Simulation summary

Formula; Symmetry; System; Functional; Remark; Result
orthorhombic TaRh6Pt5(010) slab; No. 65; 17.4 Å thick film; r2SCAN; -; workfunction 5.17 eV
tetragonal RuAl2; No. 139; antimony on the aluminum site, site fraction 1/32; OFR2; doubtful: it includes the strain energy of another functional's geometry; energy of substitution 2.16 eV
monoclinic Mg2YGa4(001) slab; No. 15; 8.6 Å thick film; PET-OMat-S (machine-learned potential); -; E_surf 0.82 J/m^2
Sc3Ir2Sn; P4/mmm; (110) surface, 8.8 Å film; LDA; -; calculated E_gap 0.00 eV
monoclinic SrYAuSe3; No. 11; -; PET-OMat-S (machine-learned potential); -; bulk modulus K 43 GPa
Fe5Sn; P-3m1; (10-10) surface, 14.2 Å film; r2SCAN; -; calculated E_gap 0.00 eV
FeB-type ZrGe(001) slab; -; 13.4 Å thick film; PET-MAD-S 1.6 (machine-learned potential); -; E_surf 1.38 J/m^2
RbCaCl3; P4/mbm; -; TASK; -; calculated E_gap 7.62 eV